Computed values

MoCoNi2Si5(100) surface (space group I-4m2), slab thickness = 3.8 Å
functional: DFT-LDA
remark: doubtful: it includes the strain energy of another functional's geometry
surface energy: 1.98 J/m²

In4P3As(11-20) surface (space group P3m1), slab thickness = 4.2 Å
functional: SOGGA
remark: doubtful: it includes the strain energy of another functional's geometry
surface energy: 0.51 J/m²

MgZnO2 (space group Pmmn), (100) surface, 9.0 Å film
functional: DFT-LDA
remark: doubtful: it includes the strain energy of another functional's geometry
surface energy: 2.41 J/m²

AlSnS2 (space group R-3m), (11-20) surface, 3.5 Å film
functional: HISS
remark: doubtful: it includes the strain energy of another functional's geometry
surface energy: 0.24 J/m²